First-principles data

GGA-PBE run on NiAs-type PtSb [P6₃/mmc, #194] finished: density of states within about 0.2 eV of the Fermi level = 0.486 states/eV per atom
GGA-PBEsol run on Ru9Pt [P-6m2], at 4.5 GPa finished: density of states within about 0.2 eV of the Fermi level = 0.836 states/eV per atom
GGA-PBE run on ordered VSi₀.₇₅Ge₀.₂₅ [Pmmm, #47] finished: density of states within about 0.2 eV of the Fermi level = 0.720 states/eV per atom
GGA-PBE run on TiTaGe2Si2 [F222] finished: density of states within about 0.2 eV of the Fermi level = 0.292 states/eV per atom
GGA-PBE run on TaTiO₄ [Cmmm, #65] finished: density of states within about 0.2 eV of the Fermi level = 0.520 states/eV per atom, spin polarisation near the Fermi level = 58.93 %, largest spin moment on one atom = 0.509 μB
LAK run on ReTaS₂Se₂ [P6̄m2, #187] finished: density of states within about 0.2 eV of the Fermi level = 0.491 states/eV per atom, spin polarisation near the Fermi level = 41.29 %, largest spin moment on one atom = 0.879 μB
optB88-vdW run on CuPF₄ [Cmmm, #65], at 8 GPa finished: density of states within about 0.2 eV of the Fermi level = 0.449 states/eV per atom, spin polarisation near the Fermi level = -62.90 %, largest spin moment on one atom = 0.168 μB
LDA (VWN) run on CuTe, free-standing 2D crystal finished: density of states within about 0.2 eV of the Fermi level = 0.320 states/eV per atom
r²SCAN run on TiF [P6₃/mmc, #194], at 10 GPa finished: density of states within about 0.2 eV of the Fermi level = 0.703 states/eV per atom
GGA-PBEsol run on B2 W₀.₅Mo₀.₅, at 6 GPa finished: density of states within about 0.2 eV of the Fermi level = 0.510 states/eV per atom, mean Fermi velocity = 6.554 10⁵ m/s, enthalpy relative to the CuPt type structure = -427.1 meV/atom
GGA-PBE run on V₃Sb [Pm3̄n, #223], lattice fixed to that of Ta₃Sb (remark: doubtful) finished: density of states within about 0.2 eV of the Fermi level = 0.867 states/eV per atom
PW91 run on ordered Hf₀.₆Ti₀.₄N [I4/mmm, #139] finished: density of states within about 0.2 eV of the Fermi level = 0.399 states/eV per atom